At the DFT-HSE06 level, a cadmium-for-zinc substitution (Cd_Zn) (next to 3 S and 1 Se) in Zn3S2Se [P6_3mc, #186] (1/24 substitution) shows a calculated largest gap near E_F of 2.666 eV and a calculated E_gap (HOMO-LUMO) of 2.666 eV. At the DFT-HSE06 level, the RuNb2(10-10) surface [P-3m1, #164] (d_slab = 15.6 Å) shows a calculated electronic band gap of 0.0 eV. At the DFT-PBEsol level, a neutral zinc antisite on the indium site (Zn_In) in InZnRhZr [F-43m, #216] (32-atom supercell) shows a density of states within about 0.4 eV of the Fermi energy of 0.470 states/eV per atom. At the r2SCAN+SOC level, WMoC [P-3m1] shows a volume of 12 Å³ per atom. At the MACE-MPA-0 (machine-learned potential) level, CdMgTeSe [Cc, #9] shows a v_t (polycrystal) of 1.765 km/s and a Debye temperature Θ_D from the average sound velocity of 186.0 K. At the DFT (LDA) level, the (001) surface of LaNiGe2 [Pnma] (10.5 Å film) shows a work function Φ of 3.8 eV. According to DFT-PBEsol, the neutral carbon self-interstitial (C_i) in magnesium carbonate [P321, #150] (45-atom supercell) has a calculated largest gap near E_F of 1.790 eV and a calculated E_gap (HOMO-LUMO) of 1.790 eV. According to HSEsol+SOC, the (010) surface of PbSn5Se6 [C2/m] (19.0 Å film) (remark: doubtful: so small a gap may close between the k-points) has a calculated electronic band gap of 0.1 eV.